Simulation summary

Calculations on monoclinic SnGe2O6 (space group C2, #5) with PBE (remark: doubtful) yield a hole eff. mass (directional harmonic avg.) of 5.035 m0. Calculations on orthorhombic LaKSiCO6 (space group Pmn21, #31) with PBEsol yield a hole eff. mass (directional harmonic avg.) of 1.843 m0. Calculations on a freestanding sheet of rhombohedral CdI2 (space group R3m, #160) (2 monolayers) with r2SCAN+rVV10 yield a hole eff. mass (directional harmonic avg.) of 0.637 m0. With r2SCAN, we obtain for orthorhombic WMo2O9 (space group Cmmm, #65) (remark: doubtful: the gap is so narrow that the bands may be inverted) a hole eff. mass (directional harmonic avg.) of 1.835 m0. Calculations on rhombohedral Lu2O3 (space group R-3c, #167) with r2SCAN yield a hole eff. mass (directional harmonic avg.) of 1.461 m0 and a Γ-point frequency of the computational cell's topmost phonon branch of 614.7 1/cm. Calculations on monoclinic ordered Mg0.5Cd0.5ZnSnO4 (space group Pm, #6) with mBJ (remark: doubtful) yield a hole eff. mass (directional harmonic avg.) of 2.403 m0. Calculations on a freestanding sheet of monoclinic BiSb5Te9 (space group Cm, #8) (layer count 1) with r2SCAN+D3(BJ) yield a hole eff. mass (directional harmonic avg.) of 0.479 m0. With LDA, we obtain for monoclinic Al2Ga4P3As3 (space group Cm, #8) a hole eff. mass (directional harmonic avg.) of 0.239 m0. With PBE+D3(BJ), we obtain for a freestanding sheet of monoclinic ordered Sb2Se1.5Te1.5 (space group Pm, #6) (layer count 1) (remark: doubtful) a hole eff. mass (directional harmonic avg.) of 0.292 m0. Calculations on cubic ordered AlSb0.75As0.25 (space group P-43m, #215) with PBEsol yield a hole eff. mass (directional harmonic avg.) of 0.176 m0, an isotropic shear modulus μ (Hill approximation) of 30.91 GPa, a Hill-averaged Young's modulus of 78.67 GPa, a Γ-point frequency of the computational cell's topmost phonon branch of 348.8 1/cm and a mixing energy relative to AlAs and AlSb in the F-43m structure of 23.06 meV per atom. Calculations on KSbSe2 (space group P2/c) with SCAN yield a hole eff. mass (directional harmonic avg.) of 1.376 m0. With non-SCC DFTB+LJ (tight binding), we obtain for a freestanding sheet of r-BN (space group R3m, #160) (layer count 1) a hole eff. mass (directional harmonic avg.) of 0.653 m0. With PBE, we obtain for Ga4AlIn3N8 (space group R-3m) (remark: doubtful) a hole eff. mass (directional harmonic avg.) of 0.476 m0. Calculations on tetragonal MnLi4Na2Cl8 (space group I4/mmm, #139) with r2SCAN+rVV10 (remark: doubtful) yield a hole eff. mass (directional harmonic avg.) of 2.444 m0. Calculations on a sheet of SnGeS2 (space group P21/m) (1 layer) with rev-vdW-DF2 yield a hole eff. mass (directional harmonic avg.) of 0.405 m0. With PBE, we obtain for orthorhombic SnZrHf2Pb4O12 (space group Amm2, #38) (remark: doubtful) a hole eff. mass (directional harmonic avg.) of 0.667 m0. With LDA, we obtain for a freestanding sheet of monoclinic ordered W0.5Mo0.5STe (space group Cm, #8) (layer count 1) (remark: doubtful) a hole eff. mass (directional harmonic avg.) of 0.544 m0. With PBE, we obtain for rhombohedral LuRbOS (space group R3m, #160) (remark: doubtful) a hole eff. mass (directional harmonic avg.) of 0.573 m0. With LDA, we obtain for orthorhombic Al2RbCsAs2O7 (space group Imm2, #44) (remark: doubtful) a hole eff. mass (directional harmonic avg.) of 2.993 m0. With PBE, we obtain for triclinic TiGeSi2N4O2 (space group P1, #1) (remark: doubtful) a hole eff. mass (directional harmonic avg.) of 1.761 m0. With LDA, we obtain for GeC2Si3N8 (space group Pm) a hole eff. mass (directional harmonic avg.) of 1.039 m0. With rVV10, we obtain for monoclinic AgBP2S6 (space group C2, #5) a hole eff. mass (directional harmonic avg.) of 0.901 m0, an isotropic shear modulus μ (Hill approximation) of 10.20 GPa, a Hill-averaged Young's modulus of 26.94 GPa and a Poisson's ratio (Voigt–Reuss–Hill average) of 0.321. With WC, we obtain for monoclinic ordered Mg0.25Zn0.75O (space group Pm, #6) a hole eff. mass (directional harmonic avg.) of 0.635 m0. Calculations on monoclinic Ga3In3As2P4 (space group Cm, #8) with PBE yield a hole eff. mass (directional harmonic avg.) of 0.118 m0. Calculations on Zr2Y2O7 pyrochlore with r2SCAN (remark: doubtful) yield a hole eff. mass (directional harmonic avg.) of 1.253 m0. With PBEsol, we obtain for Cs2TiCl3Br3 (space group R3m) a hole eff. mass (directional harmonic avg.) of 1.046 m0, an isotropic shear modulus μ (Hill approximation) of 6.05 GPa, a Hill-averaged Young's modulus of 15.38 GPa, a second-order elastic constant C11 of 20.25 GPa and a second-order elastic constant C12 of 7.24 GPa. Calculations on orthorhombic AlGaInAs3 (space group Imm2, #44) with r2SCAN yield a hole eff. mass (directional harmonic avg.) of 0.157 m0. Calculations on InGaAl2O6 (space group Cm) with PBE yield a hole eff. mass (directional harmonic avg.) of 3.266 m0. Calculations on monoclinic InScLa2O6 (space group P21/c, #14) with r2SCAN+rVV10 yield a hole eff. mass (directional harmonic avg.) of 1.165 m0. Calculations on rhombohedral BiNbLi2O6 (space group R-3, #148) with PBE yield a hole eff. mass (directional harmonic avg.) of 2.230 m0, an isotropic shear modulus μ (Hill approximation) of 74.20 GPa, a Hill-averaged Young's modulus of 184.2 GPa, a second-order elastic constant C11 of 217.2 GPa and a second-order elastic constant C12 of 53.08 GPa. With PBE, we obtain for monoclinic AlGaYN3 (space group Cc, #9) a hole eff. mass (directional harmonic avg.) of 1.284 m0, an isotropic shear modulus μ (Hill approximation) of 66.30 GPa and a Hill-averaged Young's modulus of 174.0 GPa. With WC, we obtain for monoclinic ordered Sc0.5In0.25Ga0.125Al0.125N (space group Cm, #8) (remark: doubtful) a hole eff. mass (directional harmonic avg.) of 0.575 m0.